| formula | space group | functional | remark | total magnetic moment per atom [μB per atom] |
|---|---|---|---|---|
| lithium magnesium silver carbide LiMgAgC₄ | P2/c | DFT-r2SCAN | - | 0.00 |
| Bi₂O₂(SeO₃) | Cmc2₁ | DFT-r2SCAN | - | 0.00 |
| sodium zirconium selenide NaZrSe₂ | R3̄m | r2SCAN+rVV10 | - | 0.00 |
| double perovskite Ba₂ZnOsO₆ | - | DFT-r2SCAN | - | 0.20 |
| iron aluminum molybdenum oxide FeAlMoO₆ | Immm | DFT-PBE | - | 0.00 |
| pyrophanite (MnTiO3) | R-3 | DFT-PBE | - | 0.00 |
| manganese iron tantalum oxide Mn₂FeTaO₆ | R3 | r2SCAN+U | - | 0.50 |
| CdGeO₃ | P4₁ | DFT-r2SCAN | - | 0.00 |
| GdTi3Te6 | C2/m | r2SCAN+rVV10 | - | 0.00 |
| Mg9B2N8 | P63/mmc | r2SCANh | - | 0.00 |
| platinum tin iodide PtSnI₈ | C2 | r2SCAN+rVV10 | - | 0.00 |
| HoOF | P6₃mc | r2SCAN+rVV10 | 4f moments left out | 0.00 |